compound	space group	case	method	result	measured
hexagonal Dy-Pd-Tl compound DyPdTl	P-62m, No. 189	-	r²SCAN	bulk modulus 94 GPa	-
scheelite-type WBaO4 (001) surface	I41/a, No. 88	-	r²SCAN	adsorption energy of whole H2 in r2SCAN -0.07 eV	-
In4Sb3Se	I-42m	-	r2SCAN+rVV10	bulk modulus 42 GPa	-
tetragonal MoTa7Ba8O16N8	P4mm, No. 99	-	r²SCAN	largest atomic moment 0.39 μB; magnetisation 0.00 T; lead of parallel spins over the best other order -18 meV per magnetic atom	-
inverse perovskite TlCa3N (100) surface	-	-	r2SCAN+rVV10	surface energy 0.8 J/m²	-
defect chalcopyrite Ga2HgSe4	-	-	r²SCAN	density 5.95 g/cm³; energy above competing phases -31 meV/atom; cohesive energy 2.93 eV/atom	density 6.1 g/cm³ (direct experimental density, not x-ray)
SbTe3	P4/mmm	neutral Te vacancy, Te-rich	r2SCAN+rVV10	formation energy 0.0 eV	-
Cd7ZnTe8	F-43m	interstitial O	r2SCAN+rVV10	binding energy of one added O atom 0.53 eV; volume that one added O atom takes up 13.4 Å³; change of the cell's net moment with one O atom added 0.00 μB	-